The etch step H2O2(g) → H2O (near the surface, with no covalent bond to it) + O (on its neighbour Si and a further Si), with the surface's Si-Si parted (the first reaction of H2O2 near the Ge-Si back bond of (*Si)2(*SiH)GeH; Ge in place of the reacting Si atom) on (2×1) Si(100) with H on every dimer atom, one each (1.18 nm² slab cell) was studied in RPBE//r²SCAN+rVV10 (remark: not checked against measurements), where its adsorption energy of the unreacted molecule (negative = exothermic) equals 0.14 eV and its energy change from the separated reactants to the product equals -3.95 eV.
Within rev-vdW-DF2//r²SCAN+rVV10, the etch step (*O)2SiF2 + HCl(g) → (*O)SiClF2 + *OH (HCl breaking the Si-O back bond) on a-SiO2 with 4.1 F atoms/nm² (central Si with r(Si–F) = 1.56, 1.58 Å and r(Si–O) = 1.60, 1.61 Å before reaction, scissile bond 1.61 Å, A_cell = 1.45 nm²) (remark: not checked against measurements; one patch of a glass that a learned potential made; one site of one small amorphous model; the surface is metastable, as it has a lower form) is found to have an adsorption energy of the pre-reaction complex (negative if exothermic) of -0.26 eV, an E_rxn (product minus isolated reactants) of 0.23 eV and a reaction energy at the most favourable site found (product relative to separated reactants) of 0.04 eV.